DFT results

r2SCAN on r2SCAN+rVV10 geometries gives a free-standing (010) slab of polar orthorhombic (Pca21) HfO2 with 6 cation layers (polar axis c, 2×1 cell, bare, doped with 1 Ti for Hf per 53 Å² cell, dopants in the outermost cation layer at the face with the higher vacuum level before doping) (remark: not checked against measurements) a solution energy relative to rutile TiO2 and monoclinic HfO2 of -0.659 eV per Ti and a doping-induced change in the vacuum-level step (face with the higher undoped vacuum level minus face with the lower) of -0.20 eV.